DFT results

CaV2(AsO4)2F2 (space group C2)
functional: r2SCAN+U, quasi-harmonic to first order
mean linear thermal expansivity α (r2SCAN+U, T = 300 K): 5.3 ppm/K
mean linear thermal expansion coefficient from 300 to 1000 K calculated with r2SCAN+U: 6.8 ppm/K
thermodynamic Grüneisen parameter at room temperature from r2SCAN with a Hubbard U correction: 0.54
r2SCAN+U thermal pressure coefficient at room temperature: 1.27 MPa/K